ωB97M-V//ωB97X-D3(BJ) predicts that the gas-phase dissociative electron attachment e⁻ + Ru(OMe) → Ru + OCH3⁻ (remark: not checked against measurements; an atom's spin-orbit lowering may be too small) has a thermochemical threshold energy at 0 K of 1.42 eV.

transition-state theory on HSE06-D3(BJ)//r2SCAN+rVV10 gives the reaction O-H* + TaCl5 → O-TaCl4* + HCl (first ligand exchange) on hydroxylated α-cristobalite SiO2(101) with 4.9 single silanols per nm² (A = 1.63 nm² per surface cell) (remark: r2SCAN+rVV10 missed its lab check on barriers; the products lie above the transition state) a log10 of the rate constant of crossing the barrier in s⁻¹ (from the adsorbed state, 100 °C) of 6.4, a log10 of the rate constant of crossing the barrier in s⁻¹ (from the adsorbed state, 200 °C) of 7.7, a log10 of the rate constant of crossing the barrier in s⁻¹ (from the adsorbed state, 300 °C) of 8.5 and a log10 of the rate constant of crossing the barrier in s⁻¹ (from the adsorbed state, 400 °C) of 9.1.

harmonic transition-state theory on RPBE//rev-vdW-DF2 gives the reaction CH3CH(CH3)C(CH3)CH3* → CH3C(CH3)C(CH3)CH3* + H* on Ru(0001) (remark: no saddle, as the path falls straight to the products) a log10 of the forward rate constant in s⁻¹ (200 °C) of 11.8, a log10 of the forward rate constant in s⁻¹ (300 °C) of 12.1, a log10 of the forward rate constant in s⁻¹ (400 °C) of 12.4 and a log10 of the backward rate constant in s⁻¹ (300 °C, per site at unit coverages) of 8.2.

PBE0-D3(BJ)/SMD//B3LYP-D4 gives SiF2(CH2SiH3)2 + H2O → SiH3(CH3) + SiF2(OH)(CH2SiH3) (in water) (undissociated solutes at 1 mol L⁻¹ in pure water, no explicit solvent molecules) (remark: checked against only a few measurements) a Gibbs energy of reaction at 25 °C of -87.2 kJ/mol.

ωB97M-V without VV10//ωB97X-D3(BJ) gives gaseous SiMe3(SH) (name: trimethyl(sulfanyl)silane) (remark: not checked against measurements) a mean static electronic polarizability of 12.9 Å³.

RPBE ΔSCF on r2SCAN+rVV10 geometries predicts that a C atom (bonded to 2 O and C, and to Ru of the surface) of intact adsorbed CF3COOH on clean RuAl(110) (adsorbate coverage of 1.00 per nm²) (remark: not checked against measurements) has a core-level C 1s binding-energy shift (relative to C bonded to 2 O and C in gaseous CF3COOH, after adding the adsorbate-free surface's work function) of -4.53 eV.

scalar-relativistic PBE0 predicts that the As–I pair (neutral atoms, isolated) (lowest electronic state found, relative to the separated-atom limit) (remark: not checked against measurements) has an interaction energy (2.2 Å apart) of -1.724 eV and an interaction energy (2.4 Å apart) of -2.399 eV.

DD-r2SCAN predicts that the V(O)–Sn(Ga) center in monoclinic Ga2O3 (lowest-energy structure taken separately for each charge) (remark: not checked against measurements) has a lowest principal value of the elastic dipole (positive if it expands the crystal) (charge +1, Fermi level at the valence band top) of 0.4 eV, a middle principal value of the elastic dipole (positive if it expands the crystal) (charge +1, Fermi level at the valence band top) of 1.9 eV and a highest principal value of the elastic dipole (positive if it expands the crystal) (charge +1, Fermi level at the valence band top) of 5.7 eV.

ωB97M-V//ωB97X-D3(BJ) predicts that the gas-phase dissociative electron attachment e⁻ + SiH3I → SiH3 + I⁻ (remark: not checked against measurements) has a thermochemical threshold energy at 0 K of 0.18 eV.

HSE gives F on O's site in amorphous In-Ga-Zn oxide (In:Ga:Zn = 4:2:3) (at an O site originally bonded to Ga at 1.80 Å, Zn at 1.89 Å, In at 2.14 Å) (remark: a learned potential made the glass; not checked against measurements; one site in one model; the ion has left its site, so it's more like an interstitial near a neutral vacancy) a transition level below conduction band (+1/-1) of -0.66 eV.

RPBE//r2SCAN+rVV10 gives the reaction Zr* + F* + CH3OH(g) → Zr(OCH3)* + HF(g) at a top Zr atom (originally bonded to 6 F) on β-ZrF4(-111) (1.80 nm² cell) (remark: not checked against measurements) a reaction energy of the ligand's uptake of 0.20 eV.

RPBE//rev-vdW-DF2 gives SiHN(C(CH3)(NCH3))(CH3)* → Me-amd* + SiH* on the Si-terminated CoSi2(111) surface (Me-amd: N,N'-dimethylacetamidinate) an activation barrier from the adsorbed reactant of 1.21 eV.

HSE06-D3//r2SCAN+rVV10 predicts that NH2 on 4H-SiC(0001) terminated by one OH group per surface Si atom (molecular adsorption, coverage 1.02 nm⁻²) (remark: not checked against measurements; an idealized termination) has an adsorption energy (negative if bound) of -0.31 eV.

RPBE + dilute-defect thermodynamics gives V(Ti) in Ti5Si3 (P63/mcm, No. 193) (4-fold site with point symmetry 3.2) (remark: the same calculation in r2SCAN missed its lab check on diffusion in compounds) an effective (Arrhenius) formation energy at 300 °C (stoichiometric crystal) of 2.51 eV, an effective (Arrhenius) formation energy at 300 °C (0.2 at.% excess Si) of 1.63 eV and an effective (Arrhenius) formation energy at 300 °C (0.2 at.% excess Ti) of 3.06 eV.

rev-vdW-DF2 predicts that the reaction Mo(CH2CHCH2)(CO)* → Mo(CH2CHCH2)* + CO* on Mo(321) (remark: this method puts whole depositions too far uphill) has a reaction energy (each species adsorbed separately) of 0.36 eV.

rev-vdW-DF2//r2SCAN+rVV10 predicts that the reaction GeH4(g) + Cl* → GeH3* + HCl(g) (exchange with a surface group; the two bonds swap partners) at a surface Ge atom on Cl-covered Ge(110) (1.36 nm² cell) (remark: not checked against measurements; a state may be no true minimum; includes the strain of a crowded layer) has a reaction energy (from the separated reactants to the adsorbed products, before desorption) of 1.85 eV.

LAK on r2SCAN geometries gives a Ga atom (bonded to 4 O at 1.82 to 1.90 Å) in low-density a-InGaZnO4 model with ρ = 5.24 g·cm⁻³ (defect-free, melt-quenched sample 8) (remark: such values missed their lab check; a learned potential made the glass) a quadrupole coupling C_Q of ⁷¹Ga of 14.5 MHz.

HSE predicts that the V(Si)–Ge(Si) center in beta-Si3N4 (charge -1, spin 1/2, about C1 symmetry, nucleus: Si with 4 N at 1.69 to 1.74 Å, 1.69 Å from the atom with the most spin) (remark: the isotropic part lacks core polarization) has an isotropic ²⁹Si hyperfine coupling a of 24.3 MHz and an axial ²⁹Si hyperfine coupling b (A∥ = a + 2b) of -2.58 MHz.

harmonic transition-state theory on RPBE//rev-vdW-DF2 predicts that the surface reaction C5H5* → cyclo[CCHCHCHCH]* + H* over Rh(211) has a log10 of the forward rate constant in s⁻¹ (200 °C) of 2.4, a log10 of the forward rate constant in s⁻¹ (300 °C) of 4.4, a log10 of the forward rate constant in s⁻¹ (400 °C) of 5.7 and a log10 of the backward rate constant in s⁻¹ (300 °C, per site at unit coverages) of 7.4.

r2SCAN+rVV10//rev-vdW-DF2 predicts that CHNH* → CNH* + H* on the Si-terminated C54-TiSi2(111) surface (remark: not checked against measurements; the surface itself rearranges) has a reaction energy (each species adsorbed separately) of 0.94 eV.

r2SCAN+rVV10 predicts that a free-standing (011) film of 8 cation layers cut from polar orthorhombic (Pca21) ZrO2 (polar axis c, with 4 H2O taken up on each face per 38 Å² cell) (remark: not checked against measurements; some molecules are loosely bound and turn easily; sensitive to the arrangement of H; the k-mesh can miss a band edge) has an ionisation energy (polarization's positive face) of 5.19 eV, an ionisation energy (polarization's negative face) of 6.06 eV, an electron affinity (polarization's positive face) of 2.12 eV, an electron affinity (polarization's negative face) of 2.99 eV and a calculated band gap (counting any surface states) of 3.07 eV.

ωB97M-V/SMD//B3LYP-D4 gives the aqueous cleavage of the Si-O bond of SiF3-OPO(OH)2 (a cluster model of phosphosilicate glass) by HF with H3O⁺ (3 additional explicit water molecules, 1 M preassociated etchant, associative pathway) (remark: this method missed its lab check; the change with temperature is unreliable) a Gibbs energy barrier at 80 °C (largest rise from the reactants or any minimum reached first) of 31.3 kJ/mol and a log10 of the Eyring rate per bond in s⁻¹ (80 °C, 1 mol/L of preassociated etchant) of 8.2.

transition-state theory on rev-vdW-DF2//r2SCAN+rVV10 gives the reaction In (adatom) + Ga (top layer) → In (top layer) + Ga (adatom) (an adatom's exchange into the top layer) on clean GaAs(110) (1.35 nm² cell) (remark: not checked against measurements) a log10 of the rate constant of crossing the barrier in s⁻¹ (400 °C) of 3.2, a log10 of the rate constant of crossing the barrier in s⁻¹ (550 °C) of 5.0 and a log10 of the rate constant of crossing the barrier in s⁻¹ (700 °C) of 6.2.

LDA predicts that wurtzite ZnO with Mg on 50% of the cation sites ((0001) film at 0% biaxial strain, one quasi-random Zn24Mg24O48 cell, uniform polarization reversal through the layered hexagonal structure) (remark: the same calculation in r2SCAN+rVV10 missed its lab check; real films switch at far lower fields) has an intrinsic coercive field from the path's steepest slope (forward) of 22.6 MV/cm and an intrinsic coercive field from the path's steepest slope (backward) of 22.9 MV/cm.